First-principles data

compound & system & method & remark & result \\
\hline
a-In–Ga–Zn–O with cation ratio In:Ga:Zn = 2:1:3 & O vacancy holding one H (charge 0; with one electron trapped on metals) & LAK on r2SCAN geometries & not checked against measurements; a learned potential made the glass; such forms are almost never the stable ones; most sites may ionize in a larger cell & standard deviation of the whole ESR pattern from In, Ga and H hyperfine splittings (mean over 6 sites) 260.0 mT; standard deviation of the whole ESR pattern from In, Ga and H hyperfine splittings (lowest of 6 sites) 67.2 mT; standard deviation of the whole ESR pattern from In, Ga and H hyperfine splittings (highest of 6 sites) 550.8 mT; scatter (1σ) of the standard deviation of the whole ESR pattern from In, Ga and H hyperfine splittings (over 6 sites) 166.0 mT \\
amorphous InGaZnO4 of low density (5.53 g/cm³) & O vacancy (charge +1; the missing O was bonded to 1 In and 2 Ga; nearest metals Ga at 1.7 Å, In at 2.2 Å, Ga at 2.5 Å, Zn at 3.0 Å and Ga at 3.5 Å) & r2SCAN meta-GGA & not checked against measurements; a learned potential made the glass; it may ionize in a larger cell; this form is never the stable one in HSE06 & standard deviation of the whole ESR pattern from In, Ga and H hyperfine splittings 98.3 mT; standard deviation of the whole ESR pattern from In, Ga and H hyperfine splittings (without the nucleus that adds most) 66.8 mT; participation ratio of the spin (as a share of a cell of about 170 atoms) 0.043 \\